Simulation summary

- Ca2CePuN4 in P2/m, no. 10: r²SCAN Pu-projected spin moment magnitude from a calculation with spin-orbit coupling 3.46 Bohr magnetons, total spin magnetization with SOC 3.84 μB per formula unit